At the r²SCAN + SOC + Boltzmann transport with a constant relaxation time level, tetragonal ZrNi4P2 (P4_2/mnm) (r2SCAN-relaxed structure) (remark: the same calculation in r2SCAN missed its lab check on Hall coefficients for a constant mean free path) shows an ordinary weak-field Hall coefficient at 295 K (negative if electron-like) (field along a) of 1.16 ×10⁻¹⁰ m³/C, an ordinary weak-field Hall coefficient at 295 K (negative if electron-like) (field along c) of 2.64 ×10⁻¹⁰ m³/C and an ordinary weak-field Hall coefficient at 295 K (negative if electron-like) (averaged over directions) of 1.65 ×10⁻¹⁰ m³/C.
According to harmonic transition-state theory on r²SCAN+rVV10//rev-vdW-DF2, the reaction Ir(C2H4)2(acac)* → Ir(C2H4)(acac)* + C2H4* on Ir(211) (acac: acetylacetonate) (remark: the same calculation in rev-vdW-DF2 missed its lab check on barriers; it probably has a faster way to split; DFT didn't follow the whole path) has a log10 of the forward rate constant in s⁻¹ (200 °C) of 9.9, a log10 of the forward rate constant in s⁻¹ (300 °C) of 10.5, a log10 of the forward rate constant in s⁻¹ (400 °C) of 11.0, a log10 of the backward rate constant in s⁻¹ (300 °C, per site at unit coverages) of -13.0 and a log10 of the reaction probability per collision from the gas (300 °C) of 0.0.
At the r²SCAN+rVV10 level, the band of the Ge-Si stretch of SiH2 bonded to Cl and Ge (mixed with the motion of the slab's own bonds; one mode per cell) at the reacting site after the step SiH2Cl2(g) → SiH2Cl* + Cl* (at two bonded surface atoms (bare Ge and bare Ge)) on otherwise H-terminated Si(110) (1.3 nm² supercell) (remark: not checked against measurements; this method's intensities are noisy on Si and Ge, and weak ones by twofold or more; the product may have lower forms; less sure, as it couples to atoms that were held) shows an infrared intensity (per cell, field normal to the surface) of 0.1 km/mol.
At the RPBE on r²SCAN+rVV10 geometries level, one Fe atom on free-standing graphene with a divacancy whose 4 rim atoms are replaced by N (remark: the same calculation in r2SCAN+rVV10 missed its lab check) shows a binding energy (at its deepest site, against the free atom, positive if bound) of 6.35 eV and an energy relative to an adatom on the pristine sheet (at its deepest site) of -6.37 eV.